Calculated properties

Nb₃ScSe₆ (#193) was studied in r2SCAN, where its average net Bader charge per Sc atom equals 1.75 e, its average net Bader charge per Nb atom equals 1.35 e and its average net Bader charge per Se atom equals -0.97 e.

Sn₃MnCu₁₃S₁₆ (#218) was studied in r2SCAN, where its absolute value of the spin moment μS at the Mn site (SOC included) equals 3.35 Bohr magnetons.

Within r2SCAN, BaCaCu2P2 (P-3m1) is found to have a density of states at the Fermi level of 0.15 per eV per atom.

Within r2SCAN, Co5Pt6Cu (Cmmm) is found to have a nearest-neighbour Co–Co distance of 2.58 Å, a Co–Pt nearest-neighbor distance of 2.62 Å and a Pt–Cu nearest-neighbor distance of 2.62 Å.

Within r2SCAN+rVV10, Sn₅CdBr₁₂ (#12) is found to have a V/N of 32.9 Å^3/atom.

Within r2SCAN+U, Ru₂FeBa₃O₉ (#186) is found to have a heat of formation of -2.22 eV atom⁻¹.

Sb₃AsTe₃ (#166) was studied in r2SCAN+rVV10, where its V/N equals 30.6 Å^3/atom.

Within r2SCAN, Al₆PtY (#123) is found to have an interband contribution to ε2 at 3 eV of 20 and an interband contribution to ε2 at 5 eV of 5.8.

AlMgBa (#139) was studied in r2SCAN, where its Ba 5d partial density of states at the Fermi level per eV per Ba atom equals 0.98 and its Al 3p partial density of states at the Fermi level per eV per Al atom equals 0.41.

Within r2SCAN+U, Fe₃La₂SrO₉ (#14) is found to have a computed width of the forbidden gap in the insulating spin sub-band of 2.38 eV.

Mn₆Ge₅ (#12) was studied in r2SCAN, where its heat of formation equals -0.10 eV atom⁻¹.

Within r2SCAN+U+rVV10 shifted to the HSE06 gap, VBiNaCl₆ (#163) is found to have a static refractive index n(0) of 1.92, a clamped-ion dielectric permittivity ε(∞) of 3.69, a RI at 589 nm of 1.98, a Δn(λ → ∞) of 0.064, an optical birefringence at 589 nm of 0.073 and an Abbe number of 22.

ZnTa₄Si (#97) was studied in r2SCAN, where its magnitude of the Zn quadrupole coupling constant equals 17.0 MHz, its highest Zn NQR frequency equals 5.11 MHz, its Si-site Vzz equals 2.66 ×10²¹ V/m² and its asymmetry parameter η of the Si EFG tensor equals 0.00.

Within r2SCAN, KNiAu3(CN)6 (P312) is found to have an effective mass of holes in the a–b plane of 0.99 m_e and a hole mass parallel to the c-axis of 2.7 m_e.

Ca₂OClF (#12) was studied in r2SCAN shifted to the HSE06 gap, where its n at 589 nm along the indicatrix axis 17° from the crystallographic c axis equals 1.65, its index of refraction for b-polarized light (589 nm) equals 1.69 and its refractive index for 589 nm light polarised at an angle of 56° to the a-axis equals 1.70.

PdMn₄S₈ (#12) was studied in HSE06, where its computed E_gap equals 0.00 eV.

Within r2SCAN+rVV10, ScBaSb (#139) is found to have a V/N of 32.6 Å^3/atom.

Zr₂NiS₄ (#8) was studied in r2SCAN, where its shear modulus G equals 44.7 GPa, its Young's modulus (Y) equals 112 GPa, its Poisson coefficient equals 0.26, its density equals 4.53 g/cc, its bulk modulus under hydrostatic loading equals 76.6 GPa and its universal anisotropy factor AU equals 0.76.

Within HSE06, W₃Te₄ (#148) is found to have a computed E_gap of 0.00 eV.

Within r2SCAN+rVV10, C20H20MnN6O10 (P-1) is found to have a site-resolved magnetic moment (Mn) of 4.20 Bohr magnetons.

Within r2SCAN, RhPdTeO₆ (#163) is found to have a ρλ product along the least favorable axis of 174 ×10⁻¹⁶ Ω m².

Within r2SCAN+U, TiCuBi₂O₆ (#14) is found to have an avg. Bader vol. (Bi) of 16.7 Å^3, an avg. Bader vol. (Cu) of 9.2 Å^3, an avg. Bader vol. (Ti) of 6.8 Å^3 and an avg. Bader vol. (O) of 12.2 Å^3.

Within r2SCAN+rVV10, CrScTe₄ (#74) is found to have an avg. Bader vol. (Sc) of 11.4 Å^3, an avg. Bader vol. (Cr) of 12.3 Å^3 and an avg. Bader vol. (Te) of 36.6 Å^3.

Al₉PtSr (#194) was studied in r2SCAN, where its width of the energy range where the principal components of Re ε differ in sign equals 0.00 eV and its mean ε2 over 800–2500 nm (interband only, no Drude term) equals 55.

Within r2SCAN+rVV10, BiSnSe2I (P21/m) is found to have an I-site Vzz of -30.6 ×10²¹ V/m², an asymmetry parameter η of the I EFG tensor of 0.66, a magnitude of the I quadrupole coupling constant of 509 MHz and a highest I NQR frequency of 142 MHz.

Cu₂MgSr (#59) was studied in r2SCAN, where its Sr 4d partial density of states at the Fermi level per eV per Sr atom equals 0.62 and its Cu 3d partial density of states at the Fermi level per eV per Cu atom equals 0.062.

Within r2SCAN+rVV10, Hg₂TeS (#115) is found to have a L* (CIELAB colour) of 63, an a* value of 1, a CIE b* of 2 and a C*ab of 2.

MgZr4In (Cmmm) was studied in r2SCAN, where its dip position in the reflection spectrum equals 400 nm and its reflectivity at the dip wavelength equals 48 %.

CuTa₂ (#140) was studied in r2SCAN, where its unscreened free-electron (Drude) plasma energy equals 3.63 eV, its minimum unscreened ħω_p over polarizations equals 3.52 eV, its energy of the lowest-lying plasmon equals 19.89 eV, its plasmonic figure of merit −ε′/ε″ at 633 nm equals 0.11, its solar-weighted absorptance of an optically thick sample equals 39 % and its visible transmittance T_vis at a film thickness of 10 nm equals 21 %.

Zn₂Pd₉Ti (#123) was studied in r2SCAN, where its interband contribution to ε2 at 3 eV equals 15 and its interband contribution to ε2 at 5 eV equals 5.4.

Within r2SCAN, alpha-Al₁₁La₃ is found to have a La 5d electron count per atom (filled states) of 2.5, a lanthanum 5d band centre (filled states only, Fermi level at zero) of -2.40 eV, a La 4f electron count per atom (filled states) of 0.2, a lanthanum 4f band centre (filled states only, Fermi level at zero) of -1.58 eV, an Al 3p electron count per atom (filled states) of 2.0 and an aluminum 3p band centre (filled states only, Fermi level at zero) of -3.30 eV.

Within r2SCAN+rVV10, Tl₃AtF₂ (#11) is found to have an electron effective mass me* at 3° from the (001) normal of 0.29 m_e, an electron effective mass in a direction tilted 3 degrees from the a axis of 0.62 m_e and an electron effective mass me* along the b direction of 1.1 m_e.